When the (130) surface of Sr8Sb5Br (space group I-4) is calculated with r2SCAN+rVV10, the surface energy γ is 0.67 J/m².
We ran r2SCAN+rVV10 on a (0 0 1)-oriented Cu₈Bi₄O₄S₇ surface (space group No. 139) and found that its surface energy γ is 0.22 J/m².